Computed values

Within r2SCAN with spin-orbit coupling, monoclinic Au2 Cs2 Hg1 (Cm) is found to have a valence-band-edge valley splitting calculated with r²SCAN of 58 meV.

Within r2SCAN with spin-orbit coupling, rhombohedral BiAlO3 (R3c) is found to have a valence-band-edge valley splitting calculated with r²SCAN of 26 meV.

Within r2SCAN with spin-orbit coupling, triclinic Ga1 Se6 Sn2 Tl1 (P1) is found to have a valence-band-edge valley splitting calculated with r²SCAN of 0.000 meV.

Within r2SCAN with spin-orbit coupling, Cu3GaBr2Cl4 (P31m) is found to have a valence-band-edge valley splitting calculated with r²SCAN of 0.000 meV.